DFT results

crystal & symmetry & case & method & formation energy (E$_F$ = E$_g$/2) [eV] \\
\hline
B$_2$CS & #122 & beryllium substituting for boron, at the chemical potential limit most favorable to the defect & r2SCAN with HSE06 band edges & 1.91 \\